First-principles data

* amorphous indium-zinc oxide (1:3 In:Zn), H atom (neighbours Zn at 1.80 Å (which has 3 O), Zn at 1.81 Å (4 O); nearest O at 2.33 and 2.49 Å) at an O vacancy holding two H (charge +1; as two H on metals; the missing O was bonded to 1 In and 3 Zn; nearest metals In at 1.9 Å, Zn at 2.1 Å, Zn at 2.2 Å, Zn at 2.4 Å and In at 3.3 Å): LAK on r²SCAN geometries (remark: a learned potential made the glass; the structure isn't a minimum in HSE06; this form is never the stable one in HSE06) ¹H isotropic hyperfine coupling constant 649 MHz, A_min(¹H) (hyperfine principal value of smallest magnitude) 646 MHz, ¹H HFCC (intermediate-magnitude principal component) 649 MHz, largest-magnitude principal value of the ¹H hyperfine tensor 651 MHz
* amorphous InGaZnO_x (In/Ga/Zn molar ratio 1/1/2), H atom (neighbours Zn at 1.70 Å (which has 4 O), Ga at 1.96 Å (4 O); nearest O at 2.15 and 2.32 Å) at interstitial H (charge 0; as H on metal; nearest metals Zn at 1.7 Å, Ga at 2.0 Å, Zn at 2.3 Å, Ga at 2.5 Å and Ga at 3.4 Å): DFT-r2SCAN (remark: a learned potential made the glass; the structure isn't a minimum in HSE06; this form is never the stable one in HSE06) ¹H isotropic hyperfine coupling constant 767 MHz, A_min(¹H) (hyperfine principal value of smallest magnitude) 764 MHz, ¹H HFCC (intermediate-magnitude principal component) 766 MHz, largest-magnitude principal value of the ¹H hyperfine tensor 770 MHz
* amorphous gallium-zinc oxide (2:1 Ga:Zn), H atom (neighbours Zn at 1.71 Å (which has 3 O), Ga at 1.76 Å (4 O); nearest O at 2.45 and 2.56 Å) at an O vacancy holding one H (charge 0; as H on metal; the missing O was bonded to 2 Ga and 2 Zn; nearest metals Zn at 1.7 Å, Ga at 2.1 Å, Zn at 2.4 Å, Ga at 2.5 Å and Ga at 3.5 Å): DFT-r2SCAN (remark: not checked against measurements; a learned potential made the glass; this form is never the stable one in HSE06) ¹H isotropic hyperfine coupling constant 4.6 MHz, A_min(¹H) (hyperfine principal value of smallest magnitude) 3.5 MHz, ¹H HFCC (intermediate-magnitude principal component) 3.8 MHz, largest-magnitude principal value of the ¹H hyperfine tensor 6.4 MHz
* amorphous InGaZnO4 with a low mass density of 5.53 g cm⁻³, H atom (neighbours Ga at 1.62 Å (which has 3 O), In at 2.10 Å (4 O); nearest O at 2.60 and 2.69 Å) at an O vacancy holding one H (charge 0; as H on metal; the missing O was bonded to 2 In and 1 Ga; nearest metals In at 1.9 Å, Ga at 2.0 Å, In at 2.2 Å, Zn at 3.9 Å and Zn at 3.9 Å): DFT-r2SCAN (remark: not checked against measurements; a learned potential made the glass; this form is never the stable one in HSE06) ¹H isotropic hyperfine coupling constant 89.4 MHz, A_min(¹H) (hyperfine principal value of smallest magnitude) 84.1 MHz, ¹H HFCC (intermediate-magnitude principal component) 87.0 MHz, largest-magnitude principal value of the ¹H hyperfine tensor 97.0 MHz
* amorphous InGaZnO_x (In/Ga/Zn molar ratio 2/3/1), H atom (neighbours Zn at 1.75 Å (which has 4 O), Ga at 2.19 Å (4 O); nearest O at 2.02 and 2.40 Å) at interstitial H (charge 0; as H on metal; nearest metals Zn at 1.8 Å, Ga at 2.2 Å, In at 2.5 Å, Ga at 3.2 Å and Ga at 3.4 Å): DFT-r2SCAN (remark: a learned potential made the glass; the structure isn't a minimum in HSE06; this form is never the stable one in HSE06) ¹H isotropic hyperfine coupling constant 767 MHz, A_min(¹H) (hyperfine principal value of smallest magnitude) 765 MHz, ¹H HFCC (intermediate-magnitude principal component) 767 MHz, largest-magnitude principal value of the ¹H hyperfine tensor 770 MHz
* amorphous indium-gallium oxide (1:2 In:Ga), H atom (neighbours Ga at 1.58 Å (which has 3 O), In at 2.20 Å (5 O); nearest O at 2.69 and 2.73 Å) at an O vacancy holding one H (charge 0; as H on metal; the missing O was bonded to 2 In and 1 Ga; nearest metals Ga at 1.6 Å, In at 2.2 Å, In at 2.7 Å, Ga at 3.1 Å and Ga at 3.4 Å): HSE06 on r²SCAN geometries (remark: not checked against measurements; a learned potential made the glass; this form is never the stable one in HSE06) ¹H isotropic hyperfine coupling constant 28.8 MHz, A_min(¹H) (hyperfine principal value of smallest magnitude) 25.4 MHz, ¹H HFCC (intermediate-magnitude principal component) 26.9 MHz, largest-magnitude principal value of the ¹H hyperfine tensor 34.1 MHz
* amorphous gallium-zinc oxide (1:5 Ga:Zn), H atom (neighbours Zn at 1.73 Å (which has 4 O), Zn at 1.79 Å (4 O); nearest O at 2.27 and 2.48 Å) with the most spin in its sphere at interstitial H (charge 0; as H on metal; nearest metals Zn at 1.7 Å, Zn at 1.8 Å, Zn at 2.4 Å, Zn at 2.7 Å and Zn at 3.4 Å): DFT-r2SCAN (remark: a learned potential made the glass; the structure isn't a minimum in HSE06; this form is never the stable one in HSE06) ¹H isotropic hyperfine coupling constant 616 MHz, A_min(¹H) (hyperfine principal value of smallest magnitude) 614 MHz, ¹H HFCC (intermediate-magnitude principal component) 616 MHz, largest-magnitude principal value of the ¹H hyperfine tensor 617 MHz
* amorphous Ga2O3, H atom (nearest O at 0.979 and 2.42 Å; its O has Ga at 2.11 Å (which has 5 O), Ga at 2.13 Å (5 O), Ga at 2.24 Å (6 O)) at interstitial H (charge 0; as a hydroxyl; nearest metals Ga at 2.2 Å, Ga at 2.6 Å, Ga at 2.7 Å, Ga at 2.7 Å and Ga at 2.7 Å): LAK on r²SCAN geometries (remark: not checked against measurements; a learned potential made the glass; this form is never the stable one in HSE06) ¹H isotropic hyperfine coupling constant -25.6 MHz, A_min(¹H) (hyperfine principal value of smallest magnitude) 13.4 MHz, ¹H HFCC (intermediate-magnitude principal component) -41.7 MHz, largest-magnitude principal value of the ¹H hyperfine tensor -48.4 MHz
* amorphous InGaZnO_x (In/Ga/Zn molar ratio 1/2/1), H atom (neighbours Ga at 1.69 Å (which has 4 O), In at 2.23 Å (4 O); nearest O at 2.56 and 2.69 Å) at an O vacancy holding one H (charge 0; as H on metal; the missing O was bonded to 2 In, 1 Ga and 1 Zn; nearest metals In at 1.7 Å, Zn at 1.9 Å, Ga at 2.5 Å, In at 2.7 Å and Zn at 3.9 Å): HSE06 on r²SCAN geometries (remark: not checked against measurements; a learned potential made the glass; this form is never the stable one in HSE06) ¹H isotropic hyperfine coupling constant 134 MHz, A_min(¹H) (hyperfine principal value of smallest magnitude) 126 MHz, ¹H HFCC (intermediate-magnitude principal component) 128 MHz, largest-magnitude principal value of the ¹H hyperfine tensor 148 MHz
* amorphous gallium-zinc oxide (1:2 Ga:Zn), H that isn't a hydroxyl's at interstitial H (charge 0; with a neutral H atom or a hole on O): DFT-r2SCAN (remark: not checked against measurements; a learned potential made the glass; such forms are almost never the stable ones; some sites aren't minima in HSE06; some sites ionize in HSE06) ⟨a_iso(¹H)⟩ over 8 sites 692 MHz, minimum isotropic ¹H hyperfine coupling constant over 8 sites 284 MHz, ¹H isotropic hyperfine parameter (upper end of the range over 8 sites) 1004 MHz, site-to-site variation in the isotropic ¹H hyperfine coupling (1σ, 8 sites) 231 MHz
* amorphous InGaZnO_x (In/Ga/Zn molar ratio 3/1/2), H atom (neighbours In at 2.40 Å (which has 5 O); nearest O at 2.40 and 2.58 Å) with the most spin in its sphere at interstitial H (charge 0; as H on metal; nearest metals In at 2.4 Å, Zn at 2.7 Å, Zn at 2.8 Å, Zn at 3.0 Å and In at 3.1 Å): HSE06 on r²SCAN geometries (remark: a learned potential made the glass; the structure isn't a minimum in HSE06; this form is never the stable one in HSE06) ¹H isotropic hyperfine coupling constant 1315 MHz, A_min(¹H) (hyperfine principal value of smallest magnitude) 1312 MHz, ¹H HFCC (intermediate-magnitude principal component) 1316 MHz, largest-magnitude principal value of the ¹H hyperfine tensor 1317 MHz
* amorphous indium-gallium oxide (1:5 In:Ga), H atom (neighbours Ga at 1.84 Å (which has 5 O); nearest O at 2.57 and 2.64 Å; H at 0.884 Å) at an O vacancy holding two H (charge +1; as H2; the missing O was bonded to 3 Ga; nearest metals Ga at 2.2 Å, Ga at 2.2 Å, Ga at 2.5 Å, In at 3.5 Å and Ga at 3.7 Å): HSE06 on r²SCAN geometries (remark: not checked against measurements; a learned potential made the glass; it may ionize in a larger cell; this form is never the stable one in HSE06) ¹H isotropic hyperfine coupling constant 177 MHz, A_min(¹H) (hyperfine principal value of smallest magnitude) 162 MHz, ¹H HFCC (intermediate-magnitude principal component) 162 MHz, largest-magnitude principal value of the ¹H hyperfine tensor 206 MHz